Fe3Ni2 (space group P4/mmm) by r²SCAN, quasi-harmonic to first order => r²SCAN orientation-averaged coefficient of linear thermal expansion at 300 K 12.9 10⁻⁶/K, r²SCAN mean coefficient of linear thermal expansion (CLTE) between 300 and 1000 K 13.9 10⁻⁶/K, thermodynamic Gruneisen parameter γth at T = 300 K from the r2SCAN meta-GGA 2.06, r2SCAN thermal pressure coefficient at 300 K 7.01 MPa/K
FeCo2Sn3 (space group Pmma, orthorhombic) by r²SCAN, quasi-harmonic to first order => r²SCAN orientation-averaged coefficient of linear thermal expansion at 300 K 15.4 10⁻⁶/K, r²SCAN mean coefficient of linear thermal expansion (CLTE) between 300 and 1000 K 16.0 10⁻⁶/K, thermodynamic Gruneisen parameter γth at T = 300 K from the r2SCAN meta-GGA 1.97, r2SCAN thermal pressure coefficient at 300 K 4.48 MPa/K
SrV2O5 (space group Pmmn, orthorhombic) by r²SCAN, quasi-harmonic to first order => r²SCAN orientation-averaged coefficient of linear thermal expansion at 300 K 9.6 10⁻⁶/K, r²SCAN mean coefficient of linear thermal expansion (CLTE) between 300 and 1000 K 10.9 10⁻⁶/K, thermodynamic Gruneisen parameter γth at T = 300 K from the r2SCAN meta-GGA 0.70, r2SCAN thermal pressure coefficient at 300 K 1.62 MPa/K
chalcopyrite cadmium silicon arsenide by r²SCAN, quasi-harmonic to first order => r²SCAN orientation-averaged coefficient of linear thermal expansion at 300 K 5.98 10⁻⁶/K, r²SCAN mean coefficient of linear thermal expansion (CLTE) between 300 and 1000 K 6.6 10⁻⁶/K, thermodynamic Gruneisen parameter γth at T = 300 K from the r2SCAN meta-GGA 0.77, r2SCAN thermal pressure coefficient at 300 K 1.20 MPa/K
CaAs2O6 (space group P-31m) by r²SCAN, quasi-harmonic to first order => r²SCAN orientation-averaged coefficient of linear thermal expansion at 300 K 6.33 10⁻⁶/K, r²SCAN mean coefficient of linear thermal expansion (CLTE) between 300 and 1000 K 7.9 10⁻⁶/K, thermodynamic Gruneisen parameter γth at T = 300 K from the r2SCAN meta-GGA 0.90, r2SCAN thermal pressure coefficient at 300 K 2.23 MPa/K, coefficient of thermal expansion αa in the a direction at 300 K calculated with r2SCAN 5.4 10⁻⁶/K, axial thermal expansivity along b at T = 300 K from r²SCAN 5.4 10⁻⁶/K
SmFe2Ge2 (space group I4/mmm, tetragonal) by r²SCAN, quasi-harmonic to first order => r²SCAN orientation-averaged coefficient of linear thermal expansion at 300 K 12.7 10⁻⁶/K, r²SCAN mean coefficient of linear thermal expansion (CLTE) between 300 and 1000 K 13.4 10⁻⁶/K, thermodynamic Gruneisen parameter γth at T = 300 K from the r2SCAN meta-GGA 1.80, r2SCAN thermal pressure coefficient at 300 K 4.10 MPa/K
TaMo3Ga2C2 (space group P3m1, trigonal) by r²SCAN, quasi-harmonic to first order => r²SCAN orientation-averaged coefficient of linear thermal expansion at 300 K 7.7 10⁻⁶/K, r²SCAN mean coefficient of linear thermal expansion (CLTE) between 300 and 1000 K 8.52 10⁻⁶/K, thermodynamic Gruneisen parameter γth at T = 300 K from the r2SCAN meta-GGA 1.74, r2SCAN thermal pressure coefficient at 300 K 4.56 MPa/K
spinel Y2MgTe4 by r²SCAN, quasi-harmonic to first order => r²SCAN orientation-averaged coefficient of linear thermal expansion at 300 K 7.7 10⁻⁶/K, r²SCAN mean coefficient of linear thermal expansion (CLTE) between 300 and 1000 K 8.1 10⁻⁶/K, thermodynamic Gruneisen parameter γth at T = 300 K from the r2SCAN meta-GGA 0.87, r2SCAN thermal pressure coefficient at 300 K 0.99 MPa/K
cadmium cyanamide (space group R-3m, rhombohedral) by r²SCAN, quasi-harmonic to first order => r²SCAN orientation-averaged coefficient of linear thermal expansion at 300 K 10.3 10⁻⁶/K, r²SCAN mean coefficient of linear thermal expansion (CLTE) between 300 and 1000 K 11.2 10⁻⁶/K, thermodynamic Gruneisen parameter γth at T = 300 K from the r2SCAN meta-GGA 1.26, r2SCAN thermal pressure coefficient at 300 K 2.73 MPa/K
geikielite (magnesium titanate) by r²SCAN, quasi-harmonic to first order => r²SCAN orientation-averaged coefficient of linear thermal expansion at 300 K 8.1 10⁻⁶/K, r²SCAN mean coefficient of linear thermal expansion (CLTE) between 300 and 1000 K 9.9 10⁻⁶/K, thermodynamic Gruneisen parameter γth at T = 300 K from the r2SCAN meta-GGA 1.42, r2SCAN thermal pressure coefficient at 300 K 4.17 MPa/K [expt.: linear thermal expansion coefficient = 9.2 10⁻⁶/K (313 to 673 K, commercial dielectric ceramic grade)]
MoCoSi (space group Pnma) by r²SCAN, quasi-harmonic to first order => r²SCAN orientation-averaged coefficient of linear thermal expansion at 300 K 5.86 10⁻⁶/K, r²SCAN mean coefficient of linear thermal expansion (CLTE) between 300 and 1000 K 6.4 10⁻⁶/K, thermodynamic Gruneisen parameter γth at T = 300 K from the r2SCAN meta-GGA 1.44, r2SCAN thermal pressure coefficient at 300 K 4.21 MPa/K
HfZr4C4 (space group P-1, triclinic) by r²SCAN, quasi-harmonic to first order => r²SCAN orientation-averaged coefficient of linear thermal expansion at 300 K 5.3 10⁻⁶/K, r²SCAN mean coefficient of linear thermal expansion (CLTE) between 300 and 1000 K 6.3 10⁻⁶/K, thermodynamic Gruneisen parameter γth at T = 300 K from the r2SCAN meta-GGA 1.32, r2SCAN thermal pressure coefficient at 300 K 2.97 MPa/K
L21 Fe2VAl by r²SCAN, quasi-harmonic to first order => r²SCAN orientation-averaged coefficient of linear thermal expansion at 300 K 6.6 10⁻⁶/K, r²SCAN mean coefficient of linear thermal expansion (CLTE) between 300 and 1000 K 7.4 10⁻⁶/K, thermodynamic Gruneisen parameter γth at T = 300 K from the r2SCAN meta-GGA 1.51, r2SCAN thermal pressure coefficient at 300 K 4.66 MPa/K
Mg2ZnS3 (space group Cmc21, orthorhombic) by r²SCAN+rVV10, quasi-harmonic to first order => r²SCAN orientation-averaged coefficient of linear thermal expansion at 300 K 5.4 10⁻⁶/K, r²SCAN mean coefficient of linear thermal expansion (CLTE) between 300 and 1000 K 6.5 10⁻⁶/K, thermodynamic Gruneisen parameter γth at T = 300 K from the r2SCAN meta-GGA 0.63, r2SCAN thermal pressure coefficient at 300 K 1.07 MPa/K
LaFe2P2 (space group I4/mmm) by r²SCAN, quasi-harmonic to first order => r²SCAN orientation-averaged coefficient of linear thermal expansion at 300 K 11.1 10⁻⁶/K, r²SCAN mean coefficient of linear thermal expansion (CLTE) between 300 and 1000 K 11.8 10⁻⁶/K, thermodynamic Gruneisen parameter γth at T = 300 K from the r2SCAN meta-GGA 1.364, r2SCAN thermal pressure coefficient at 300 K 3.04 MPa/K
IrSb2 (space group P21/c, monoclinic) by r²SCAN+rVV10, quasi-harmonic to first order => r²SCAN orientation-averaged coefficient of linear thermal expansion at 300 K 6.2 10⁻⁶/K, r²SCAN mean coefficient of linear thermal expansion (CLTE) between 300 and 1000 K 6.5 10⁻⁶/K, thermodynamic Gruneisen parameter γth at T = 300 K from the r2SCAN meta-GGA 1.39, r2SCAN thermal pressure coefficient at 300 K 2.46 MPa/K
Mg3IrO6 (space group R-3, rhombohedral) by r²SCAN, quasi-harmonic to first order => r²SCAN orientation-averaged coefficient of linear thermal expansion at 300 K 9.2 10⁻⁶/K, r²SCAN mean coefficient of linear thermal expansion (CLTE) between 300 and 1000 K 11.1 10⁻⁶/K, thermodynamic Gruneisen parameter γth at T = 300 K from the r2SCAN meta-GGA 1.35, r2SCAN thermal pressure coefficient at 300 K 3.85 MPa/K
Y2Mo2C3 (space group C2/m, monoclinic) by r²SCAN, quasi-harmonic to first order => r²SCAN orientation-averaged coefficient of linear thermal expansion at 300 K 5.7 10⁻⁶/K, r²SCAN mean coefficient of linear thermal expansion (CLTE) between 300 and 1000 K 6.77 10⁻⁶/K, thermodynamic Gruneisen parameter γth at T = 300 K from the r2SCAN meta-GGA 1.23, r2SCAN thermal pressure coefficient at 300 K 2.72 MPa/K
chalcopyrite copper aluminum ditelluride by r²SCAN, quasi-harmonic to first order => r²SCAN orientation-averaged coefficient of linear thermal expansion at 300 K 9.3 10⁻⁶/K, r²SCAN mean coefficient of linear thermal expansion (CLTE) between 300 and 1000 K 9.8 10⁻⁶/K, thermodynamic Gruneisen parameter γth at T = 300 K from the r2SCAN meta-GGA 1.09, r2SCAN thermal pressure coefficient at 300 K 1.54 MPa/K [expt.: linear thermal expansion coefficient = 9.13 10⁻⁶/K (chalcopyrite, powder, 298 K, average over directions, (2a+c)/3, X-ray diffraction)]
In4AsP3 (space group Amm2, orthorhombic) by r²SCAN, quasi-harmonic to first order => r²SCAN orientation-averaged coefficient of linear thermal expansion at 300 K 5.1 10⁻⁶/K, r²SCAN mean coefficient of linear thermal expansion (CLTE) between 300 and 1000 K 5.7 10⁻⁶/K, thermodynamic Gruneisen parameter γth at T = 300 K from the r2SCAN meta-GGA 0.69, r2SCAN thermal pressure coefficient at 300 K 0.98 MPa/K
lithium orthoplumbate (space group Cmcm, orthorhombic) by r²SCAN, quasi-harmonic to first order => r²SCAN orientation-averaged coefficient of linear thermal expansion at 300 K 15.1 10⁻⁶/K, r²SCAN mean coefficient of linear thermal expansion (CLTE) between 300 and 1000 K 19.0 10⁻⁶/K, thermodynamic Gruneisen parameter γth at T = 300 K from the r2SCAN meta-GGA 1.08, r2SCAN thermal pressure coefficient at 300 K 3.03 MPa/K
Ni2Ir (space group Cmcm, orthorhombic) by r²SCAN, quasi-harmonic to first order => r²SCAN orientation-averaged coefficient of linear thermal expansion at 300 K 9.91 10⁻⁶/K, r²SCAN mean coefficient of linear thermal expansion (CLTE) between 300 and 1000 K 10.2 10⁻⁶/K, thermodynamic Gruneisen parameter γth at T = 300 K from the r2SCAN meta-GGA 2.03, r2SCAN thermal pressure coefficient at 300 K 6.83 MPa/K
AlTi3N2 (space group P63/mmc, hexagonal) by r²SCAN, quasi-harmonic to first order => r²SCAN orientation-averaged coefficient of linear thermal expansion at 300 K 7.5 10⁻⁶/K, r²SCAN mean coefficient of linear thermal expansion (CLTE) between 300 and 1000 K 8.9 10⁻⁶/K, thermodynamic Gruneisen parameter γth at T = 300 K from the r2SCAN meta-GGA 1.53, r2SCAN thermal pressure coefficient at 300 K 4.18 MPa/K
sphalerite (zinc sulfide) by r²SCAN, quasi-harmonic to first order => r²SCAN orientation-averaged coefficient of linear thermal expansion at 300 K 7.1 10⁻⁶/K, r²SCAN mean coefficient of linear thermal expansion (CLTE) between 300 and 1000 K 8.0 10⁻⁶/K, thermodynamic Gruneisen parameter γth at T = 300 K from the r2SCAN meta-GGA 0.87, r2SCAN thermal pressure coefficient at 300 K 1.65 MPa/K [expt.: linear thermal expansion coefficient = 6.5 10⁻⁶/K (polycrystal, CVD, treated at high temperature and pressure), Grüneisen parameter = -0.14 (zincblende, low-temperature limit, from thermal expansion)]
WNi6Al (space group P4/mmm, tetragonal) by r²SCAN, quasi-harmonic to first order => r²SCAN orientation-averaged coefficient of linear thermal expansion at 300 K 9.61 10⁻⁶/K, r²SCAN mean coefficient of linear thermal expansion (CLTE) between 300 and 1000 K 10.3 10⁻⁶/K, thermodynamic Gruneisen parameter γth at T = 300 K from the r2SCAN meta-GGA 1.87, r2SCAN thermal pressure coefficient at 300 K 6.41 MPa/K